DFT results

According to transition-state theory on r²SCAN+rVV10, the reaction O-H* + MoCl5 → O-MoCl4* + HCl on hydroxylated SiO₂(101) in the α-cristobalite phase with 4.9 single (Q³) silanol sites per nm² (supercell area 1.63 nm², p_gas = 10 Pa) (remark: this method missed its lab check on sticking probabilities; a higher saddle may lie on the way; includes a surface proton's move) has a log10 of the net rate per site in s⁻¹, ignoring competing reactions (150 °C) of 4.2, a log10 of the net rate per site in s⁻¹, ignoring competing reactions (250 °C) of 4.1, a log10 of the net rate per site in s⁻¹, ignoring competing reactions (350 °C) of 4.1 and a log10 of the net rate per site in s⁻¹, ignoring competing reactions (450 °C) of 4.0.
According to PBEsol ΔSCF on r²SCAN+rVV10 geometries, a Cl atom (bonded to Mo, and to Ir of the surface; Cl-Mo 2.82 Å, Cl-surface Ir 2.36 Å) of intact adsorbed MoOCl4 on clean Ir(111) (at a coverage of 0.98/nm²) (remark: its lab check passed, but had no case like this; partly dissociated, with a bond stretched by over 18%; at best metastable, as a reacted form is lower) has a core-level Cl 2p3/2 binding energy (from the Fermi level, calibrated to one measured line) of 197.71 eV.